| crystal | space group | theory | result |
|---|---|---|---|
| Mn3Rh | Immm | r2SCAN | g(EF) 0.54 per eV per atom |
| Y2CoGa3 | Cm, monoclinic | r2SCAN | formation energy -0.58 eV per atom |
| Sc2NiGe2 | C2/m, monoclinic | r2SCAN | Sc 3d projected DOS at the Fermi level (states/eV per Sc atom) 0.73; Ni 3d projected DOS at the Fermi level (states/eV per Ni atom) 0.44; Ge 4s projected DOS at the Fermi level (states/eV per Ge atom) 0.011; Ge 4p projected DOS at the Fermi level (states/eV per Ge atom) 0.18 |
| Ir4Cu2B3 | Amm2, orthorhombic | r2SCAN | average Ir Bader charge -0.30 e; average Cu Bader charge 0.18 e; average B Bader charge 0.28 e |
| Sr2Au12Zn5 | R-3m, rhombohedral | r2SCAN | absorption cross section per particle volume (C_abs/V) for a small sphere immersed in water, 400 to 700 nm 29 μm²/μm³; absorption cross section per particle volume (C_abs/V) for a small sphere immersed in water, 700 to 1350 nm 2.3 μm²/μm³ |
| LaY2Pd4Ga2 | C2/m | r2SCAN | plasma frequency 3.63 eV; r.m.s. Fermi speed 4.08 ×10⁵ m/s; product of resistivity and mean free path 17.1 ×10⁻¹⁶ Ω m²; minimum plasma frequency 2.83 eV; max. plasma freq. 4.72 eV; ρλ product along the best axis 11.6 ×10⁻¹⁶ Ω m² |
| C9H10AgClN6O4 | P-1, triclinic | r2SCAN+rVV10 shifted to the HSE06 gap | n(589 nm) at 31° from c 1.58; index of refraction at 22° to the b-axis for a wavelength of 589 nm 1.74; n(589 nm) at 46° from the a axis 1.85 |
| Ca8IrIn2 | C2/m | r2SCAN | Ca 3d projected DOS at the Fermi level (states/eV per Ca atom) 0.65; Ir 5d projected DOS at the Fermi level (states/eV per Ir atom) 0.17; In 5s projected DOS at the Fermi level (states/eV per In atom) 0.024; In 5p projected DOS at the Fermi level (states/eV per In atom) 0.90 |